Calculated properties

## a-Al2O3 (7.2 OH/nm²), reaction SiH2Cl2 → SiH2Cl* + Cl* (with one of the surface's OH pulled off it and onto the Si, so that the unit has no bond to the surface), slab cell with a surface area of 1.11 nm²
HSE06-D3(BJ)//r2SCAN+rVV10 results
remark: not checked against measurements; a product has no bond to the surface, and might desorb; one patch of a glass that a learned potential made; other bonds change too; the slab has a lower form
ΔE_r for forming the adsorbed products from the non-interacting reactants: -1.13 eV

## bare Ru(10-10), reaction MoO2Cl2 → MoO2Cl* + Cl* at a full inhibitor layer of aniline (bound by aniline → C6H6N* + ½ H2; 3.3 per nm²), 0.92 nm² cell
rev-vdW-DF2//r2SCAN+rVV10 results
remark: not checked against measurements; its electronic state is in doubt; r2SCAN+rVV10's magnetism here may be an artefact; the inhibitors move aside, over an unknown barrier
ΔE_r for forming the adsorbed products from the non-interacting reactants: -0.31 eV

## bare copper(111), reaction C4H9S* + H2 → Et2S + H* at a full inhibitor layer of diethyl sulfide (bound by Et2S → C4H9S* + ½ H2; 2.7 per nm²), slab cell with a surface area of 1.48 nm²
RPBE//r2SCAN+rVV10 results
remark: r2SCAN+rVV10 missed its lab check on layers' densities and losses; other bonds change too
reaction energy between isolated reactants and isolated products: -1.73 eV
energy of desorption of the volatile product: -0.94 eV

## a-MoO3 with 4.1 OH/nm² (Mo native oxide model), reaction [C5H4N]H* + Hf(NMe2)4 → [C5H4N]Hf(NMe2)3* + HNMe2 (Hf(NMe2)4 = tetrakis(dimethylamido)hafnium) at a full inhibitor layer of pyridine (bound by pyridine → C5H4N* + H*; 2.0 per nm²), slab cell with a surface area of 1.46 nm²
HSE06-D3(BJ)//r2SCAN+rVV10 results
remark: not checked against measurements; a structure isn't fully relaxed; its electronic state is in doubt; one patch of a glass that a learned potential made
ΔE_r for forming the adsorbed products from the non-interacting reactants: -1.68 eV
reaction energy between isolated reactants and isolated products: -1.21 eV

## TiN(111), with a full layer of O in the places of the next N, and H on one O in three, carrying the product of O-H* + Ru(tmm)(CO)3 → O-Ru(CO)3(tmm·H)*, reaction Ru(CO)3(tmm·H)* + H2 → RuH(CO)3* + tmm·H2, slab cell with a surface area of 0.93 nm²
r2SCAN+rVV10 results
remark: not checked against measurements; the precursor's own reaction is doubtful; the reference surface relaxed to a lower form
reaction energy between isolated reactants and isolated products: 0.98 eV
ΔE_rxn (separated reactants → separated products, surface annealed): -0.09 eV

## a-SiO2 (4.1 OH/nm²), reaction O-[C3H9Si]* + Si(OH)(OtBu)3 → O-Si(OtBu)3* + [C3H9Si]OH (Si(OH)(OtBu)3 = tris(tert-butoxy)(hydroxy)silane) at a full inhibitor layer of (dimethylamino)trimethylsilane (bound by SiMe3(NMe2) + H* → SiC3H9* + C2H7N; 2.8 per nm²), less one molecule per cell,, slab cell with a surface area of 1.45 nm²
optB88-vdW//r2SCAN+rVV10 results
remark: not checked against measurements; one patch of a glass that a learned potential made; the slab has a lower form
ΔE_r for forming the adsorbed products from the non-interacting reactants: -0.15 eV
reaction energy between isolated reactants and isolated products: 0.30 eV

## bare iridium(111), reaction [C4H9S]* + HfCl4 → Cl* + [C4H9S]HfCl3 at a full inhibitor layer of butanethiol (bound by BuSH → C4H9S* + ½ H2; 5.7 per nm²), slab cell with a surface area of 1.59 nm²
optB88-vdW//r2SCAN+rVV10 results
remark: not checked against measurements
ΔE_r for forming the adsorbed products from the non-interacting reactants: 0.85 eV
reaction energy between isolated reactants and isolated products: 1.51 eV

## GaN(0001) surface terminated by OH on three quarters of the top Ga and by H2O on the remaining quarter, reaction O-H* + MoCl5 → O-MoCl4* + HCl, slab cell with a surface area of 1.05 nm²
rev-vdW-DF2//r2SCAN+rVV10 results
remark: not checked against measurements; other bonds change too; the polar slab has an unscreened field; the slab has a lower form
ΔE_r for forming the adsorbed products from the non-interacting reactants: -0.90 eV
reaction energy between isolated reactants and isolated products: -0.65 eV
energy of desorption of the volatile product: 0.26 eV

## W(110), with half a layer of O in threefold hollows (2×1), reaction MoCl5 → MoCl4* + Cl*, 1.13 nm² cell
rev-vdW-DF2//r2SCAN+rVV10 results
remark: not checked against measurements
ΔE_r for forming the adsorbed products from the non-interacting reactants: -3.19 eV

## bare amorphous HfO2 substrate, reaction Ru(tmm)(CO)3 → Ru(tmm)(CO)2* + CO (Ru(tmm)(CO)3 = tricarbonyl(trimethylenemethane)ruthenium), slab cell with a surface area of 1.19 nm²
optB88-vdW//r2SCAN+rVV10 results
remark: not checked against measurements; one patch of a glass that a learned potential made
ΔE_r for forming the adsorbed products from the non-interacting reactants: -0.51 eV
reaction energy between isolated reactants and isolated products: -0.19 eV
energy of desorption of the volatile product: 0.32 eV

## silicon (100)-(2×1) surface in which every dimer carries one OH group and one hydrogen atom (OH always on the same side of the row), reaction O-H* + Hf(NEtMe)4 → O-Hf(NEtMe)3* + HNEtMe (Hf(NEtMe)4 = tetrakis(ethylmethylamido)hafnium), slab cell with a surface area of 1.18 nm²
r2SCAN+rVV10 results
remark: not checked against measurements
ΔE_r for forming the adsorbed products from the non-interacting reactants: -2.57 eV
reaction energy between isolated reactants and isolated products: -1.66 eV
energy of desorption of the volatile product: 0.91 eV

## bare platinum(111), reaction C4H10O3P* + H2O → BuPO3H2 + OH* at a full inhibitor layer of butylphosphonic acid (bound by BuPO3H2 → PC4H10O3* + ½ H2; 4.8 per nm²), slab cell with a surface area of 1.67 nm²
optB88-vdW//r2SCAN+rVV10 results
remark: r2SCAN+rVV10 missed its lab check on layers' densities and losses
ΔE_r for forming the adsorbed products from the non-interacting reactants: 0.64 eV

## hydroxylated hexagonal La2O3(0001), with 10.0 OH per nm², reaction [C6H6N]* + MoCl5 → Cl* + [C6H6N]MoCl4 at a full inhibitor layer of aniline (bound by aniline + OH* → C6H6N* + H2O; 3.3 per nm²), less one molecule per cell,, 1.20 nm² cell
HSE06-D3(BJ)//r2SCAN+rVV10 results
remark: not checked against measurements; the slab has a lower form; the surface has many forms, and lower ones may exist
reaction energy between isolated reactants and isolated products: -1.31 eV

## bare molybdenum(110), reaction [C6H13S]* + MoO2Cl2 → Cl* + [C6H13S]MoO2Cl* at a full inhibitor layer of hexanethiol (bound by HexSH → C6H13S* + ½ H2; 5.9 per nm²), less one molecule per cell,, slab cell with a surface area of 1.54 nm²
rev-vdW-DF2//r2SCAN+rVV10 results
remark: not checked against measurements; other bonds change too; the reference layer relaxed to a lower form
ΔE_r for forming the adsorbed products from the non-interacting reactants: -3.29 eV
reaction energy between isolated reactants and isolated products: 1.60 eV

## Si0.5Ge0.5(100)-(2×1):H (1 H per dimer atom), reaction Ge-H* + MoOCl4 → Ge-MoOCl3* + HCl, slab cell with a surface area of 1.22 nm²
rev-vdW-DF2//r2SCAN+rVV10 results
remark: not checked against measurements; one random arrangement of the alloy
ΔE_r for forming the adsorbed products from the non-interacting reactants: -0.58 eV
reaction energy between isolated reactants and isolated products: -0.39 eV
energy of desorption of the volatile product: 0.19 eV

## disordered RuO2 adlayer on Ru(0001) with surface OH coverage of 3.8 per nm² (model of native RuOx on Ru), reaction Ru(EtCp)2 → C14H17Ru* + H* (by C-H scission; Ru(EtCp)2 = bis(ethylcyclopentadienyl)ruthenium) at a full inhibitor layer of butanethiol (bound by BuSH + OH* → C4H9S* + H2O; 3.8 per nm²), less one molecule per cell,, slab cell with a surface area of 1.57 nm²
r2SCAN+rVV10 results
remark: not checked against measurements; its electronic state is in doubt; one patch of a glass that a learned potential made; the reference layer relaxed to a lower form
ΔE_r for forming the adsorbed products from the non-interacting reactants: 0.97 eV

## bare cobalt(0001), reaction Co(CO)3(NO) → Co(CO)3* + NO*, slab cell with a surface area of 0.84 nm²
rev-vdW-DF2//r2SCAN+rVV10 results
remark: not checked against measurements
energy change from isolated reactants to adsorbed products, surface annealed: -2.47 eV

## amorphous Si3N4 with 4.3 NH2 and 4.3 NH per nm², reaction N-H* + Cu(dmap)2 → N-Cu(dmap)* + Hdmap (Cu(dmap)2 = bis(1-dimethylamino-2-propoxo)copper), 2.33 nm² cell
rev-vdW-DF2//r2SCAN+rVV10 results
remark: not checked against measurements; its edge-sharing tetrahedra may be unusually reactive; one patch of a glass that a learned potential made; the slab has a lower form
ΔE_r for forming the adsorbed products from the non-interacting reactants: -0.67 eV
reaction energy between isolated reactants and isolated products: 0.26 eV
energy of desorption of the volatile product: 0.93 eV

## Cu2O(100) surface bearing 5.6 bridging OH groups per nm², representing the native oxide of copper, reaction C2H5O* + H2O → EtOH + OH* at a full inhibitor layer of ethanol (bound by EtOH + OH* → C2H5O* + H2O; 5.6 per nm²), slab cell with a surface area of 1.43 nm²
optB88-vdW//r2SCAN+rVV10 results
remark: r2SCAN+rVV10 missed its lab check on layers' densities and losses; the gaseous product is hardly bound there
ΔE_r for forming the adsorbed products from the non-interacting reactants: 0.35 eV

## p(2×2) asymmetric-dimer structure of clean Ge(100), reaction PH2(tBu) → PH(tBu)* + H* (PH2(tBu) = (tert-butyl)phosphine), slab cell with a surface area of 1.28 nm²
r2SCAN+rVV10 results
remark: not checked against measurements
ΔE_r for forming the adsorbed products from the non-interacting reactants: -1.77 eV

## amorphous Si2N2O (1.7 NH2/nm², 3.4 OH/nm², 3.4 NH/nm²), reaction N-H* + Ru(EtCp)2 → N-Ru(EtCp)* + EtCpH (Ru(EtCp)2 = bis(ethylcyclopentadienyl)ruthenium) at a full inhibitor layer of (dimethylamino)trimethylsilane (bound by SiMe3(NMe2) + H* → SiC3H9* + C2H7N; 2.5 per nm²), slab cell with a surface area of 1.18 nm²
HSE06-D3(BJ)//r2SCAN+rVV10 results
remark: not checked against measurements; its edge-sharing tetrahedra may be unusually reactive; one patch of a glass that a learned potential made; the slab has a lower form
ΔE_r for forming the adsorbed products from the non-interacting reactants: 2.55 eV
reaction energy between isolated reactants and isolated products: 2.89 eV

## clean distorted cubic-phase TaN(100), reaction Mo(PhEt)2 → C16H19Mo* + H* (by C-H scission, on the surface's metal atoms; Mo(PhEt)2 = bis(ethylbenzene)molybdenum), slab cell with a surface area of 1.54 nm²
RPBE//r2SCAN+rVV10 results
remark: not checked against measurements; a structure isn't fully relaxed; its electronic state is in doubt; the ideal slab's distortion is peculiar to this cell
ΔE_r for forming the adsorbed products from the non-interacting reactants: 0.28 eV

## OH-terminated wurtzite ZnO(0001) with a bridging hydroxyl density of 5.6 nm⁻², reaction [C4H9S]* + HfCl4 → Cl* + [C4H9S]HfCl3 at a full inhibitor layer of butanethiol (bound by BuSH + OH* → C4H9S* + H2O; 5.5 per nm²), less one molecule per cell,, slab cell with a surface area of 1.44 nm²
HSE06-D3(BJ)//r2SCAN+rVV10 results
remark: not checked against measurements; other bonds change too; the polar slab has an unscreened field
reaction energy between isolated reactants and isolated products: 1.31 eV